First-principles data

r2SCAN with HSE06 band edges gives the 3C-SiC(110)/Mo2B interface (remark: this method failed its lab check) a barrier height ΦBn of 0.55 eV and a barrier height ΦBp of 1.67 eV.
r2SCAN+rVV10 gives the VTe2/monolayer SnSe contact a Wad (unrelaxed) of 0.389 J m⁻², an interfacial spacing of 3.285 Å, a contact work function of 4.807 eV and a vacuum level shift on adding the 2D layer of -0.166 eV.
r2SCAN+rVV10 gives a film of HfO2(100) [P4_2/nmc] on CdS(110) [F-43m] a W_sep of 0.74 J m⁻², a minimum distance across the interface d_min of 2.20 Å and an interface dipole potential of -1.11 eV.
r2SCAN+rVV10 gives W(110) in contact with PdSi(111) (MnP type) (remark: this method failed its lab check) a W_sep of 4.26 J m⁻², a work of adhesion (limited to the metal's work of cohesion) of 4.26 J m⁻² and a wetting angle of 85 deg.
hybrid DFT (HSE06) gives Na interstitial at the abrupt Si(001)/SiO2 interface (1.69 × 10¹⁴ atoms per square centimeter) (remark: includes band bending; a lone dopant may differ; an idealized interface; this method failed its lab check) an upward shift of the SiO2 band edges relative to silicon caused by the dopant of -2.32 eV.
DFT (r2SCAN) predicts that a-SiO0.8N0.8 on top of SiGe3 (remark: a learned potential made the glass; this method failed its lab check) has a dielectric film density of 2.489 g/cm³ and an optical permittivity of the dielectric of 2.884.
DFT (r2SCAN) predicts that Na-doped Ti at 800 K has a Gibbs free energy of grain boundary segregation of -0.254 eV, a segregation energy at the most favorable site of -0.279 eV and an excess volume per solute atom of 5.230 Å^3.
DFT (r2SCAN) gives the a-Al2O3–largely disordered NiTa interface (remark: a learned potential made the glass) a vacuum work function of the separated metal slab of 4.084 eV and a W_sep (unrelaxed) of 3.141 J m⁻².
r2SCAN+rVV10 predicts that a film of Ta2N(11-2-1) [P-31m] on PbO(100) [Pbcm] (remark: this method failed a lab check: work of separation) has a W_sep of 0.89 J m⁻².
r2SCAN+rVV10 with HSE06 band edges predicts that a V2AlC(0001) [P6_3/mmc] contact to InGaZnO4(11-20) [R3m] (remark: this method failed a lab check: a barrier's change between two metals on one substrate) has a barrier height ΦBn of -0.17 eV and a barrier height ΦBp of 3.16 eV.
DFT (r2SCAN) predicts that the N-terminated diamond(001)/VB2 interface has an interfacial energy per unit area (γ_int) of 2.56 J m⁻².
r2SCAN with HSE06 band edges predicts that the O-terminated diamond(001)/V3Sb interface (remark: this method failed its lab check) has a barrier height ΦBn of 2.54 eV and a barrier height ΦBp of 2.76 eV.
DFT (r2SCAN) gives Sc-doped Ru at 600 K a Gibbs free energy of grain boundary segregation of -0.587 eV, a segregation energy at the most favorable site of -0.907 eV and an excess volume per solute atom of 4.903 Å^3.
r2SCAN+rVV10 predicts that W(110) on Ti-ended Ti5Si3(10−11) (Mn5Si3 structure) has a W_sep of 4.45 J m⁻², a work of adhesion (limited to the metal's work of cohesion) of 4.45 J m⁻², a wetting angle of 82 deg and an interfacial separation of 1.91 Å.
r2SCAN+rVV10 with HSE06 band edges predicts that InGaAs2(001) [P-4m2] [zincblende (100)] covered by CdGeAs2(100) [I-42d], coincidence cell 3 (remark: not checked against measurements) has a valence band step from InGaAs2 to CdGeAs2 of 0.02 eV and a conduction band step from InGaAs2 to CdGeAs2 of -0.08 eV.
r2SCAN with hybrid band edges predicts that amorphous AlBO3 on 4H-SiC (remark: a learned potential made the glass; this method failed a lab check: barrier for electrons) has an electron tunneling barrier of 1.786 eV.